{"compound": "clean Si0.5Ge0.5(001)-2×1, strained to the lattice of Si (−2.0%)", "system": "reaction C (adatom) + Si (top layer) → C (top layer) + Si (adatom) (an adatom's exchange into the top layer), 2.36 nm² cell", "method": "rev-vdW-DF2//r2SCAN+rVV10", "remark": "not checked against measurements; one random arrangement of the alloy", "reaction barrier [eV]": 0.94, "barrier for the reverse reaction [eV]": 1.33}
{"compound": "polar orthorhombic Hf0.5Zr0.5O2 whose cation sites are 3.12% Y and 3.12% Gd, with 1.56% of the O sites vacant to compensate", "system": "no applied stress, one SQS realization with cell contents Hf15Zr15YGdO63", "method": "r2SCAN+rVV10", "Gd effective coordination number": 6.1, "d_mean(Gd), bond length [Å]": 2.291, "O effective coordination number": 3.4, "d_mean(O), bond length [Å]": 2.140}
{"compound": "gas-phase ion-pair formation e⁻ + MoCp2(OH)2 → MoCp2(OH)⁺ + OH⁻ + e⁻", "method": "B2GP-PLYP-D3(BJ)//ωB97X-D3(BJ)", "remark": "not checked against measurements", "thermodynamic threshold energy at 0 K [eV]": 6.78}
{"compound": "gaseous Co(NO)", "system": "name: nitrosylcobalt", "method": "ωB97M-V//ωB97X-D3(BJ)", "remark": "a ground state's spin is unsure; spin-contaminated; lacks the spin-orbit correction; a species has a lower electronic state than the one used; not a one-electron transition, so may not be a spectrum's first strong band", "ΔE_relax (cation, neutral geometry → cation geometry) [eV]": -0.95}
{"compound": "isolated system of one neutral potassium atom and one neutral mercury atom", "system": "lowest electronic state found, positive when Hg carries the partial positive charge", "method": "scalar-relativistic r2SCAN", "μ at 0.3 Å separation [D]": 3.20, "μ at 0.35 Å separation [D]": 0.67, "μ at 0.4 Å separation [D]": 2.66, "μ at 0.45 Å separation [D]": 0.08, "μ at 0.5 Å separation [D]": -1.54, "μ at 0.6 Å separation [D]": -4.22}
{"compound": "organosilicate glass (SiCOH) with one methyl group to each Si (modelled as Si22C22O33H66)", "system": "reaction Si-CH3 + HCl → Si-Cl + CH4 of one molecule with one Si-CH3 bond, mean over 3 typical bonds", "method": "r2SCAN on r2SCAN+rVV10 geometries", "remark": "barely checked against measurements; the glass is a bond-switching model; probably about 0.2 eV too low, to judge by coupled cluster on molecules", "saddle-point energy (isolated molecule + pristine glass taken as zero) [eV]": 1.85, "E_a (from the molecule's lowest state next to the bond) [eV]": 2.10}
{"compound": "Si(100)-(2×1), with one Cl on each dimer atom, after replacing 5.1 Cl per nm² by F", "system": "1.18 nm² cell", "method": "r2SCAN+rVV10", "no. of broken back bonds (whole cell)": 0.0}
{"compound": "gaseous Zr(iPr)(OMe)3", "system": "name: isopropyltrimethoxozirconium", "method": "ωB97M-V without VV10//ωB97X-D3(BJ)", "μ [D]": 1.81}
{"compound": "bcc Mo Σ11 (332)[1-10] symmetric tilt grain boundary containing P", "system": "one segregated atom for every 0.93 nm² of boundary", "method": "DFT (r2SCAN)", "remark": "this method missed its lab check", "ΔE_seg for the most stable segregation site, bulk Mo substitutional reference (negative = attractive) [eV]": -1.43}
{"compound": "buckled-dimer p(2×2) phase of the clean Si0.5Ge0.5 (100) face", "system": "reaction SiHCl3 → SiHCl2* + Cl*, 1.22 nm² of surface per supercell", "method": "HSE06-D3(BJ)//r2SCAN+rVV10", "remark": "r2SCAN+rVV10 missed its lab check on barriers; a lower path may exist; one random arrangement of the alloy", "barrier height measured from the adsorbed state [eV]": 0.37, "E_TS − E(separated reactants) [eV]": -0.30}
{"compound": "gas-phase reaction PH2(CF3) → PH + CHF3", "method": "transition-state theory on PBE0-D3(BJ)//ωB97M-V", "remark": "not checked against measurements; the products need a change of spin", "log10 of the high-pressure-limit unimolecular rate constant k∞ in s⁻¹ at 200 °C": -19.5, "log10 of the high-pressure-limit unimolecular rate constant k∞ in s⁻¹ at 300 °C": -13.7, "log10 of the high-pressure-limit unimolecular rate constant k∞ in s⁻¹ at 400 °C": -9.6}
{"compound": "amorphous Si44N62H26 (a model of SiN:H at 20 at.% H concentration)", "system": "reaction Si-N + H2S → Si-SH + H-N of one molecule with one Si-N bond, cleavage of one typical 1.77 Å bond between the attacked Si (bonded to 1 H, 3 N) and N (bonded to 3 Si, at 106° and 126° to the cleaved bond)", "method": "r2SCAN+rVV10", "remark": "the glass is a bond-switching model; other bonds change too", "zero-point contribution to the energy of reaction (referenced to the isolated molecule and pristine glass) [eV]": 0.20}